## Al1 B1 N2 (space group No. 38)
PET-OMAD-S (machine-learned potential) results
remark: doubtful: it includes the strain energy of another functional's geometry
E_form: -0.84 eV per atom

## Bi1 Sb1 Te4 (space group No. 12)
r²SCAN results
remark: doubtful: it includes the strain energy of another functional's geometry
E_form: -0.05 eV per atom

## Ga2SeS (space group P-6m2)
PET-OMat-S+D3(BJ) (machine-learned potential) results
E_form: -0.63 eV per atom

## Pt4 S2 Se3 Te3 (space group No. 156)
r2SCAN+D3(BJ) results
E_form: -0.40 eV per atom

## S1 Ti1 (space group No. 187)
GGA-PBEsol results
E_form: -1.64 eV per atom
experiment: S1 Ti1 (NiAs type, P63/mmc): formation enthalpy -271.96 kJ/mol (298 K)

## S3 Se1 Zr2 (space group No. 44)
optB88-vdW results
remark: doubtful: it includes the strain energy of another functional's geometry
E_form: -1.67 eV per atom

## Ge1 O6 Si2 (space group No. 15)
GGA-PBE results
E_form: -2.33 eV per atom

## Mg3Nd3Y7Cr (space group P63/mmc)
GGA-PBE results
E_form: 0.05 eV per atom

## NbNiCo2 (space group P4/mmm)
PET-OMat-S (machine-learned potential) results
E_form: -0.19 eV per atom

## Ge3S2Se (space group I4/mmm)
TPSS results
E_form: -0.24 eV per atom

## Co3 Fe1 (space group No. 164), 25% unlike-species pairs, P-3m1 ordering
LDA results
remark: doubtful: it includes the strain energy of another functional's geometry
E_form: 0.09 eV per atom

## Au1 Sc1 Si1 (space group No. 187)
GGA-PBE results
E_form: -0.76 eV per atom